| Crystal | Space group | Theory | Shear modulus [GPa] | Young's modulus [GPa] | Poisson ratio | Density [g/cm³] | Hydrostatic bulk modulus [GPa] | Universal anisotropy index |
|---|---|---|---|---|---|---|---|---|
| Pd2ZrLa | P4/mmm | r²SCAN | 25.8 | 71.1 | 0.38 | 8.54 | 98.8 | 0.79 |